First-principles data

H_i near the a-ZrO2/a-Al2O3 interface, depth of 0.6 Å in amorphous Al2O3 from interface 1, 1 O neighbor(s) in charge state +1, 1 Al and 1 Zr neighbor(s) in charge state -1; TASK (remark: one site in one model; shallow levels aren't counted); stable charge with the Fermi level at the VBM of amorphous ZrO2 1 e; stable charge with the Fermi level at the CBM of amorphous ZrO2 -1 e